When Ta on Hf's site in monoclinic HfO2 [P21/c] (charge +1, no free-carrier scattering, 1e20 defects/cm³) is calculated with PBEsol (partly with r2SCAN force constants) + T-matrix and Boltzmann transport (remark: the same calculation in r2SCAN missed its lab check on dopants that give free carriers; the defect's scattering is probably a little low; the change in the bonds probably reaches beyond the atoms calculated; the host's anharmonic force constants fit less well than usual), the mean inverse phonon lifetime at 1.5 THz from defect-induced force-constant changes alone is 0.20 ns⁻¹, the mean inverse phonon lifetime at 2 THz from defect-induced force-constant changes alone is 0.71 ns⁻¹, the mean inverse phonon lifetime at 3 THz from defect-induced force-constant changes alone is 4.4 ns⁻¹, the mean inverse phonon lifetime at 4 THz from defect-induced force-constant changes alone is 9.5 ns⁻¹, the mean inverse phonon lifetime at 6 THz from defect-induced force-constant changes alone is 14 ns⁻¹ and the mean inverse phonon lifetime at 8 THz from defect-induced force-constant changes alone is 28 ns⁻¹.
We ran DFT-HSE06 on a near-interface N dangling bond back-bonded to three Ga for SiO2 on polar GaN faces (1.1 Å deep in GaN, interface 2, N-face (000-1) GaN/SiO2) (remark: one site in one model) and found that its net spin polarization N↑ − N↓ in charge state -1 is 0.00 Bohr magnetons, its d(N–Ga), shortest bond of the N atom, q = -1 is 1.835 Å and its IAO charge of the N atom, charge state -1 is -0.92 e.
We ran r2SCAN+rVV10 on the short-circuited Co/wz-Al0.75Sc0.25N/Co heterostructure with all layers (0001)-oriented (8 cation planes thick, ordered alloy with zigzag chains of the rarer cation, hcp Co strained to fit the film, abrupt single-domain model, planes counted from the interface that the polarization points away from) (remark: not checked against measurements; an electrode reconstructed) and found that its local cation–anion polar displacement normal to the interface at cation plane 1 is 0.55 Å, its local cation–anion polar displacement normal to the interface at cation plane 2 is 0.55 Å, its local cation–anion polar displacement normal to the interface at cation plane 3 is 0.55 Å, its local cation–anion polar displacement normal to the interface at cation plane 4 is 0.56 Å, its local cation–anion polar displacement normal to the interface at cation plane 5 is 0.55 Å and its local cation–anion polar displacement normal to the interface at cation plane 6 is 0.55 Å.
When hexagonal ZrNiGa [P-62m] (at the r2SCAN equilibrium geometry) is calculated with LAK, the ballistic conductance per unit area across the (0001) plane is 0.573 ×10¹⁵ S/m², the ballistic conductance per unit area across the (10-10) plane is 0.0719 ×10¹⁵ S/m², the ballistic conductance per unit area across the (11-20) plane is 0.0728 ×10¹⁵ S/m² and the ballistic conductance per unit area across the (10-11) plane is 0.495 ×10¹⁵ S/m².
We ran PBEsol on r2SCAN geometries on Ti on Cu's site at the intrinsic stacking fault on (111) in cubic Cu [Fm-3m] (remark: not checked against measurements) and found that its E_seg at the site nearest the fault plane, negative for binding is 0.002 eV and its E_seg at the most stable site near the fault, negative for binding is -0.020 eV.
When the gas-phase dissociative electron attachment e⁻ + ZnH(NMe2) → ZnH⁻ + NMe2 is calculated with CCSD(T)//ωB97X-D3(BJ) (remark: not checked against measurements), the 0 K thermochemical threshold energy is 2.36 eV.
When an O atom (bonded to 2 In and 1 Zn; 3.92 Å from the defect) at interstitial H (charge +1; as a hydroxyl; nearest metals Ga at 2.6 Å, In at 2.8 Å, Ga at 2.9 Å, Zn at 3.0 Å and Zn at 3.4 Å) in reduced-density amorphous InGaZnO4 (ρ = 4.75 g cm⁻³) is calculated with HSE06 on r2SCAN geometries (remark: such values missed their lab check; a learned potential made the glass), the ¹⁷O quadrupolar coupling constant C_Q is 5.93 MHz.
When amorphous Cu50Zr50 with one Zr atom replaced by Mo (mean of the per-site values) is calculated with RPBE on r2SCAN geometries (remark: not checked against measurements; a learned potential made the glass; only 1 site gave a value), the substitutional formation energy referenced to bulk Mo and bulk Zr is 1.00 eV.
We ran DFT-r2SCAN on a Ga atom (bonded to 4 O; to 5 O without the defect; 3.95 Å from the defect) at an O vacancy (charge +2; the missing O was bonded to 4 In; nearest metals In at 2.1 Å, In at 2.5 Å, In at 2.6 Å, In at 2.7 Å and Zn at 3.6 Å) in amorphous mixed oxide of indium, gallium and zinc in the atomic proportions 2:1:1 (remark: not checked against measurements; a learned potential made the glass; without the cell's charged background, about 0.2 eV higher per unit of positive charge; with the core hole its sign may differ) and found that its ΔE_B(Ga 1s, initial state) with respect to the pristine-film Ga average is 0.19 eV and its initial-state ΔBE(Ga 1s) vs. the same atom without the defect is 0.25 eV.
When the gas-phase reaction Hf(CH3O)(MeCp)2(CH3) + Si(OH)(NH2)3 → Hf(OSi(NH2)3)(MeCp)2(CH3) + CH3OH (second reactant: a molecular model of a silanol on nitride; surface modeled: silicon nitride) is calculated with PBE0-D3(BJ)//ωB97X-D3(BJ) (remark: not checked against measurements), the enthalpy of reaction at 298 K is -28.6 kJ/mol.
We ran HSE06 band edges on the r2SCAN+rVV10 line-up on a tetragonal P4mm PbTiO3(001) ferroelectric capacitor with Pt(001) electrodes under short-circuit boundary conditions (25 cation planes thick, ending in TiO2, fcc Pt strained to fit the film, abrupt single-domain model) (remark: this method missed its lab check) and found that its φ_Bn at the interface where P points from the electrode into the film is 1.36 eV, its Φ_n (P pointing toward the interface) is 0.92 eV, its E_F − E_V at the interface that the polarisation points away from is 1.57 eV and its Schottky barrier for holes Φ_Bp (P toward the contact) is 2.02 eV.
We ran rev-vdW-DF2 on ring fragment cyclo[CH(SiH3)CHCHCHCH] adsorbed on the Si-terminated Mo3Si(110) facet and found that its shortest Si-Mo distance (adsorbate Si, surface Mo) is 2.62 Å, its shortest bond from adsorbate Si to surface Si is 2.70 Å, its shortest H-Mo distance (adsorbate H, surface Mo) is 1.79 Å, its shortest C-Mo distance (adsorbate C, surface Mo) is 2.25 Å, its shortest C-Si distance (adsorbate C, surface Si) is 2.04 Å and its r_max(Si–H), adsorbate-internal bonds is 1.74 Å.
When H_i diffusion in cubic TiN [Fm-3m] (rate-limiting transition state for 3D diffusion, H adjacent to 1 N) is calculated with DFT-r2SCAN, the lower H vibrational frequency ħω normal to the jump path in a rigid host lattice is 177 meV and the energy ħω of the higher of the two H modes transverse to the diffusion path (frozen lattice) is 177 meV.
We ran DD-PBE0 on F on O's site in amorphous In-Ga-Zn oxide (In:Ga:Zn = 4:1:1) (at an O site originally bonded to Ga at 2.07 Å, In at 2.18 Å, In at 2.19 Å, In at 2.20 Å) (remark: a learned potential made the glass; not checked against measurements; one site in one model) and found that its transition level ε(1-/1+) measured down from the CBM is -1.45 eV.
We ran HSE06-D3(BJ)//r2SCAN+rVV10 on the reaction Zn(HCOO)* + F* → Zn vacancy + ZnF(HCOO)(g) at a top Zn atom (originally bonded to 4 F and 1 O) on fluorinated wurtzite ZnO(10-10) with 11.9 F/nm² (1.34 nm² supercell) (remark: not checked against measurements; the surface is metastable, as it has a lower form) and found that its ΔE_des of the etch product is 2.62 eV.
When a Zn atom (neighbours O at 1.93, 1.94 and 2.02 Å; H at 1.65 Å; nearest metal Zn at 2.99 Å; 1.65 Å from the defect) at an O vacancy holding one H (charge -1; as H on metal; the missing O was bonded to 1 Ga and 2 Zn; nearest metals Zn at 2.0 Å, Zn at 2.0 Å, Ga at 2.1 Å, In at 2.6 Å and Ga at 3.3 Å) in amorphous mixed oxide of indium, gallium and zinc in the atomic proportions 5:1:3 is calculated with HSE06 ΔSCF on r2SCAN geometries (remark: not checked against measurements; a learned potential made the glass; metals trap two of the electrons, and in HSE06 such forms are almost never as stable as charge +1; without the cell's charged background, about 0.2 eV higher per unit of positive charge), the Zn 2p BE shift vs. mean Zn BE of the defect-free film is 0.18 eV.